{"formula": "disordered RuO2 layer on Ru(0001), with 3.8 OH per nm² (a model of ruthenium's native oxide) versus amorphous SiO2 with 4.1 OH per nm²", "case": "initial uptake of tricarbonyl(1,3-cyclohexadiene)ruthenium with no inhibitor, precursor at 10 Pa", "xc": "transition-state theory on r²SCAN+rVV10 (no better than guessing on published processes)", "remark": "this method missed its lab check on sticking probabilities; first steps on ideal surfaces, not a film's selectivity; one patch of a glass that a learned potential made; the limits are for a further step that takes 1 s or no time; the slab has a lower form; this approach missed its lab check on selectivity; uptake on SiO2 may be too low", "lower end of the estimated range of log10 of the oxidised Ru versus SiO₂ uptake-rate ratio at 150 °C": 2.8, "lower end of the estimated range of log10 of the oxidised Ru versus SiO₂ uptake-rate ratio at 250 °C": 1.8, "lower end of the estimated range of log10 of the oxidised Ru versus SiO₂ uptake-rate ratio at 350 °C": 1.5, "log10 of the oxidized-Ru/SiO₂ uptake rate ratio, upper limit, at 150 °C": 12.3, "log10 of the oxidized-Ru/SiO₂ uptake rate ratio, upper limit, at 250 °C": 12.7, "log10 of the oxidized-Ru/SiO₂ uptake rate ratio, upper limit, at 350 °C": 10.5}